Compound, Case, Method, Remark, "ε̄_d(min) − EV of the Hf d level in the conduction band, minority spin [eV]", "Bottom of the Hf d level in the conduction band in the minority-spin channel, referenced to the valence band maximum [eV]", Upper edge of the minority-spin hafnium d level in the conduction band above the valence-band maximum [eV], Occupation of the minority-spin Hf d state in the CB [%], Hf character of the minority-spin Hf d resonance in the conduction band [%]
GaAs (F-43m) with Hf replacing 3.12% of the Ga atoms (6.9×10²⁰ cm⁻³), "neutral dopants on a regular lattice, r2SCAN cell of the dopant-free crystal, SOC off", LAK on r²SCAN geometries, not checked against measurements, 2.28, 1.99, 2.67, 0.0, 39